Calculated properties

r2SCAN gives an H atom (neighbours Ga at 1.62 Å (which has 3 O), In at 2.42 Å (5 O); nearest O at 2.85 and 2.86 Å) at an O vacancy holding one H (charge +1; as H on metal; the missing O was bonded to 2 In and 2 Ga; nearest metals Ga at 1.9 Å, In at 2.3 Å, Ga at 2.5 Å, In at 2.8 Å and Ga at 3.6 Å) in amorphous In-Ga-Zn oxide (In:Ga:Zn = 2:3:1) (remark: such values missed their lab check, which had only other elements; a learned potential made the glass) a ²H quadrupole coupling constant C_Q of 0.066 MHz and a η (EFG) of 0.04.